First-principles data

compound; case; theory; remark; result
interstitial Rh in a-SiCN:H with 39 at.% H; net charge +3, Fermi energy at midgap, cell average over ground-state sites; DFT (r2SCAN); "not checked against measurements; the glass is a bond-switching model"; "solution energy referenced to bulk Rh 7.21 eV; insertion energy relative to an isolated Rh atom 1.81 eV"
adsorbed HCOO on the (0001) surface of ruthenium; A = 1.02 nm²; rev-vdW-DF2; a forced packing, past saturation; "work function at an adsorbate density of 11.8 nm⁻² 7.60 eV; average Bader charge per adsorbate at a coverage of 11.8 nm⁻² -0.44 e"